HSE06 predicts that a C dangling bond back-bonded to three Si atoms near the interface of SiO₂ on the polar faces of 4H-SiC (model 2) (0.8 Å into the 4H-SiC from interface 2, the C face, (000-1), of 4H-SiC against SiO2, total charge 0, reaction: C• + H2 → C-H + H) (remark: one path at one site in one model; this method missed its lab check) has a ΔEIS vs. DB⁰ + H₂(g) of 0.15 eV, a TS energy referenced to the separated reactants, neutral dangling bond and gas-phase H₂ of 0.55 eV, an EFS − E(DB⁰) − E(H₂, gas) of 0.12 eV and a total-energy change from separated reactants to separated products of 0.03 eV.